Computed values

We ran DFT (r2SCAN) on Rh1 Si2 Sr1 [R-3m] and found that its Drude plasma frequency is 4.42 eV, its √⟨v_F²⟩ is 4.98 ×10⁵ m/s, its ρλ is 13.9 ×10⁻¹⁶ Ω m², its min. plasma freq. is 2.64 eV, its maximum plasma frequency is 5.08 eV and its ρ0λ along the best axis is 11.2 ×10⁻¹⁶ Ω m².